r²SCAN+rVV10 predicts that Pt_6 on clean NiAl(110) (lowest-energy flat-lying configuration) has a minimum Pt–Pt distance within the cluster of 2.67 Å, a minimum distance to surface Al atoms of 2.41 Å, a net Bader charge of the cluster of -5.68 e, a ms of the cluster (Hirshfeld, net) of 0.0 μ_B and a cluster/support interaction energy with the isolated cluster kept at its adsorbed geometry (positive for attraction) of 20.35 eV.
GGA-PBEsol gives Pt_6 on clean RuO₂(110) (lowest-energy flat-lying configuration) (remark: the slab's magnetism may be an artefact) a minimum Pt–Pt distance within the cluster of 2.43 Å, a minimum distance to surface O atoms of 2.07 Å, a net Bader charge of the cluster of 1.13 e, a ms of the cluster (Hirshfeld, net) of 0.0 μ_B and a cluster/support interaction energy with the isolated cluster kept at its adsorbed geometry (positive for attraction) of 9.87 eV.